LDA on r2SCAN+rVV10 geometries gives a shorted MIM capacitor with a wurtzite Al0.67Sc0.33N(0001) dielectric and Pt(111) electrodes (8 cation planes thick, ordered alloy with zigzag chains of the rarer cation, fcc Pt strained to fit the film, abrupt single-domain model, with 1 N removed and 1 O added for each outermost cation at its top interface, polarized toward the top interface) (remark: not checked against measurements; a band edge is near the Fermi level in r2SCAN+rVV10, so carriers may spill into the film) a through-thickness electric field in the film (positive along P, negative against it) of -8.6 MV/cm. r2SCAN+rVV10 predicts that a ferroelectric o-phase (Pca21) HfO2 (111) layer between two grounded Ru (0001) contacts (6 cation planes thick, hcp Ru strained to fit the film, abrupt single-domain model, polarization counted from cubic fluorite, with 1/2 O removed and 1/2 F added for each outermost cation at its top interface, polarized toward the top interface) (remark: not checked against measurements) has a through-thickness electric field in the film (positive along P, negative against it) of 0.9 MV/cm. RPBE on r2SCAN+rVV10 geometries gives a shorted capacitor of tetragonal (P4mm) BaTiO3 (001) between Ru(0001) electrodes (11 cation planes thick, ending in BaO, hcp Ru strained to fit the film, single domain) (remark: not checked against measurements; an interface reacted) a through-thickness electric field in the film (positive along P, negative against it) of 0.5 MV/cm. LDA on r2SCAN+rVV10 geometries gives a ferroelectric o-phase (Pca21) Hf0.5Zr0.5O2 (111) layer between two grounded Re (0001) contacts (single-domain ordered-alloy slab with 6 cation planes, hexagonal close-packed rhenium strained to match it, abrupt contacts, P = 0 for cubic fluorite) (remark: not checked against measurements) a through-thickness electric field in the film (positive along P, negative against it) of 0.9 MV/cm. r2SCAN+rVV10 predicts that a shorted capacitor of tetragonal (P4mm) PbZr0.5Ti0.5O3 (001) between Ru(0001) electrodes (11 cation planes thick, ending in PbO, ordered alloy, hcp Ru strained to fit the film, single domain) (remark: not checked against measurements; an interface reacted) has a through-thickness electric field in the film (positive along P, negative against it) of 3.1 MV/cm. RPBE on r2SCAN+rVV10 geometries gives a ferroelectric o-phase (Pca21) ZrO2 (001) layer between two grounded Mo (110) contacts (8 cation planes thick, bcc Mo strained to fit the film, abrupt single-domain model, polarization counted from cubic fluorite, with 1/2 O added for each outermost cation at its top interface, polarized away from the top interface) (remark: not checked against measurements) a through-thickness electric field in the film (positive along P, negative against it) of 1.1 MV/cm. RPBE on r2SCAN+rVV10 geometries gives a shorted MIM capacitor with a wurtzite Al0.67Sc0.33N(0001) dielectric and Mo(110) electrodes (8 cation planes thick, ordered alloy with zigzag chains of the rarer cation, bcc Mo strained to fit the film, abrupt single-domain model, with Ta in place of the metal of the electrode's first plane at its top interface, polarized toward the top interface) (remark: not checked against measurements) a through-thickness electric field in the film (positive along P, negative against it) of 2.2 MV/cm. RPBE on r2SCAN+rVV10 geometries gives a ferroelectric o-phase (Pca21) Hf0.5Zr0.5O2 (001) layer between two grounded Mo (110) contacts (t = 8 cation layers, cation-ordered, Mo (bcc) strained to lattice-match the film, abrupt monodomain model, P = 0 for cubic fluorite, upper interface with La on every outermost cation site and 1/2 V_O per site, P up (toward the upper interface)) (remark: not checked against measurements) a through-thickness electric field in the film (positive along P, negative against it) of -0.1 MV/cm.